Simulation summary

At the r²SCAN+rVV10 level, the reaction O-H* + Ru(dmbd)(CO)3 → O-Ru(CO)3(dmbd·H)* (Ru(dmbd)(CO)3 = tricarbonyl(2,3-dimethylbutadiene)ruthenium) on hydroxylated m-HfO2(-111) (2.3 terminal OH/nm², 2.3 bridging OH/nm²) (slab cell with a surface area of 1.31 nm²) (remark: this method missed its lab check on barriers; a lower path may exist) shows an Ea from the adsorbed state of 1.87 eV and a transition-state level, with the zero of energy at the separated reactants of 0.73 eV.
At the ωB97M-V//r²SCAN+rVV10 level, the reaction N-H* + RuCp2 → N-Ru(C5H5)* + CpH (RuCp2 = bis(cyclopentadienyl)ruthenium) on Si3N4 (amorphous, 4.3 F and 4.3 NH per nm² of surface) (slab cell with a surface area of 1.16 nm²) (remark: r2SCAN+rVV10 missed its lab check on barriers; a higher saddle may lie on the way; its edge-sharing tetrahedra may be unusually reactive; one patch of a glass that a learned potential made; the slab has a lower form) shows an Ea from the adsorbed state of 2.87 eV and a transition-state level, with the zero of energy at the separated reactants of 2.12 eV.
According to rev-vdW-DF2//r²SCAN+rVV10, the reaction [C2H5S]* + Mo(CO)6 → [C2H5S]Mo(CO)5* + CO at a full inhibitor layer of ethanethiol (bound by EtSH → C2H5S* + ½ H2; 5.0 per nm²) on bare TiN(100) surface (slab cell with a surface area of 1.78 nm²) (remark: not checked against measurements; an unconfirmed saddle; its electronic state is in doubt; other bonds change too) has an Ea from the adsorbed state of 1.69 eV.
At the rev-vdW-DF2//r²SCAN+rVV10 level, the reaction N-H* + Ru(tmm)(CO)3 → N-Ru(CO)3(tmm·H)* (Ru(tmm)(CO)3 = tricarbonyl(trimethylenemethane)ruthenium) on α-cristobalite SiO2(101) with 4.9 NH2 per nm² (1.63 nm² cell) (remark: r2SCAN+rVV10 missed its lab check on barriers; a lower path may exist; the slab has a lower form; the surface is metastable, as it has a lower form) shows an Ea from the adsorbed state of 1.11 eV and a transition-state level, with the zero of energy at the separated reactants of 0.64 eV.